Compound & Space group & Functional & Result \\
\hline
K2NpSnSe4 & P2/m, no. 10 & r2SCAN+rVV10 & separation of the two highest valence bands in the VBM spin channel 0.50 eV \\
Rh4PdIn5 & P4/mmm, no. 123 & r2SCAN & L* (CIELAB colour) 73; CIELAB a* 2; CIE 1976 b* coordinate 4; C* 5 \\
TaNb4W3 & Pmna & r2SCAN & Fermi-level DOS projected onto Ta 5d orbitals (per eV per Ta atom) 0.80; Fermi-level DOS projected onto Nb 4d orbitals (per eV per Nb atom) 0.87; Fermi-level DOS projected onto W 5d orbitals (per eV per W atom) 0.65 \\
LaNi4Zn & P-6m2 & r2SCAN & L* (CIELAB colour) 81; CIELAB a* -1; CIE 1976 b* coordinate 8; C* 8 \\
P4S6 & P21/m, no. 11 & r2SCAN+rVV10 & distance to the convex hull 15 meV per atom; cohesive energy 3.46 eV/atom; volumetric mass density 2.23 g cm⁻³ \\
Y3Ni7Zn2 & R-3m, no. 166 & r2SCAN & L* (CIELAB colour) 82; CIELAB a* 1; CIE 1976 b* coordinate 6; C* 6 \\
Sc3AsN & Cmcm, no. 63 & r2SCAN & optical dielectric constant (real part, 633 nm) 3.5; dielectric loss factor ε″ at 633 nm wavelength 9.5 \\
Zn4GaAl4 & I4/mmm, no. 139 & r2SCAN & volume 16 Å^3/atom \\
Co4B2S6O25 & P-1 & r2SCAN+U & net magnetic moment μ 0.0 μB per atom \\
HgCrIO6 & P312, no. 149 & r2SCAN & computed VBM–CBM gap 0.5 eV \\
Mo13Mn3 & Amm2, no. 38 & r2SCAN & Fermi-level density of states 0.68 per eV per atom \\
Na5InI6 & C2/m, no. 12 & r2SCAN+rVV10 & distance to the convex hull 22 meV per atom; cohesive energy 2.71 eV/atom; volumetric mass density 3.99 g cm⁻³; DFT+SOC formation energy -1.276 eV/atom \\